Simulation summary

DFT-r2SCAN gives ZnIn2SiN4 [#33] a ρ of 6.20 g cm⁻³, an energy relative to competing phases of 30 meV per atom and an atomisation energy per atom of 4.25 eV/atom.
DFT-r2SCAN predicts that Mg2Al4B2O11 [#15] has a ρ of 3.44 g cm⁻³, an energy relative to competing phases of 147 meV per atom and an atomisation energy per atom of 6.19 eV/atom.
DFT-r2SCAN gives Li2B3C2N [#63] a ρ of 2.12 g cm⁻³, an energy relative to competing phases of 62 meV per atom and an atomisation energy per atom of 5.84 eV/atom.
DFT-r2SCAN gives Ni10Pd5In5N3 [#123] a ρ of 9.80 g cm⁻³, an energy relative to competing phases of 42 meV per atom, an atomisation energy per atom of 4.28 eV/atom and a total DOS at the Fermi energy of 0.50 per eV per atom.
r2SCAN+rVV10 predicts that MgZn2TeSe2 [#119] has a ρ of 4.78 g cm⁻³, an energy relative to competing phases of 32 meV per atom and an atomisation energy per atom of 3.10 eV/atom.
r2SCAN+U gives TlCa5Co2(SeO3)8 [#5] a ρ of 3.93 g cm⁻³ and an energy relative to competing phases of 17 meV per atom.
DFT-r2SCAN predicts that Ti4VAl10Ge5 [#87] has a ρ of 4.74 g cm⁻³, an energy relative to competing phases of 50 meV per atom, an atomisation energy per atom of 4.27 eV/atom and a total DOS at the Fermi energy of 0.34 per eV per atom.
DFT-HSE06 gives In7Ga8Al16SbO48 [P2] a ρ of 4.77 g cm⁻³.
DFT-r2SCAN predicts that AuScO2 [#194] has a ρ of 8.24 g cm⁻³ and an atomisation energy per atom of 5.71 eV/atom.
r2SCAN+rVV10 predicts that NaLiAc2O2Te2 [Pccm] has a ρ of 6.62 g cm⁻³, an energy relative to competing phases of 36 meV per atom and an atomisation energy per atom of 5.12 eV/atom.
DFT-PBEsol gives mullite-type Bi2Al4O9 a ρ of 6.21 g cm⁻³ and an energy relative to competing phases of -7 meV per atom. In the lab, it shows a density of 6220 kg/m³.
r2SCAN+U predicts that Hg3V2O8 [#212] has a ρ of 7.56 g cm⁻³ and an energy relative to competing phases of 54 meV per atom.
DFT-r2SCAN predicts that DyCo2B2 [#139] has a ρ of 8.62 g cm⁻³, an energy relative to competing phases of -44 meV per atom and a total DOS at the Fermi energy of 0.28 per eV per atom.
DFT-r2SCAN predicts that Li3Ti3V5Co8Si8 [#25] has a ρ of 5.54 g cm⁻³, an energy relative to competing phases of 30 meV per atom and an atomisation energy per atom of 4.89 eV/atom.
DFT-r2SCAN gives Rb3Sr5Ru4MoRe3O32 [#81] a ρ of 4.95 g cm⁻³, an energy relative to competing phases of 15 meV per atom and an atomisation energy per atom of 5.25 eV/atom.
DFT-r2SCAN gives Hf15Re9Ir8 [#216] a ρ of 17.87 g cm⁻³, an energy relative to competing phases of 69 meV per atom, an atomisation energy per atom of 7.60 eV/atom and a total DOS at the Fermi energy of 0.33 per eV per atom.
DFT-r2SCAN predicts that Sr3SiO5 [I4/mcm] has a ρ of 4.83 g cm⁻³, an energy relative to competing phases of 11 meV per atom and an atomisation energy per atom of 5.91 eV/atom.
DFT-r2SCAN gives Sr3V2O8 [#148] a ρ of 4.47 g cm⁻³, an energy relative to competing phases of -36 meV per atom and an atomisation energy per atom of 6.01 eV/atom.
DFT-r2SCAN predicts that Hf3NiPt2 [#62] has a ρ of 15.28 g cm⁻³, an energy relative to competing phases of 38 meV per atom, an atomisation energy per atom of 6.79 eV/atom and a total DOS at the Fermi energy of 0.67 per eV per atom.
DFT-r2SCAN predicts that Tb2FeSe4 [Pnma] has a ρ of 5.95 g cm⁻³ and an energy relative to competing phases of 60 meV per atom.
r2SCAN+rVV10 gives OsSiS [#31] a ρ of 9.15 g cm⁻³, an energy relative to competing phases of 84 meV per atom and an atomisation energy per atom of 5.92 eV/atom.
DFT-r2SCAN gives YCoGe [#129] a ρ of 6.56 g cm⁻³, an energy relative to competing phases of 7 meV per atom, an atomisation energy per atom of 4.89 eV/atom and a total DOS at the Fermi energy of 0.32 per eV per atom.
SCAN gives rock-salt BaO [#225] a ρ of 6.00 g cm⁻³. When BaO (Fm-3m) is measured, the density is 6.001 g/cm³ (rock salt, 296 K, X-ray density).
DFT-r2SCAN predicts that La3GaHf5Se3S10 [#12] has a ρ of 5.98 g cm⁻³, an energy relative to competing phases of 46 meV per atom, an atomisation energy per atom of 5.68 eV/atom and a total DOS at the Fermi energy of 0.29 per eV per atom.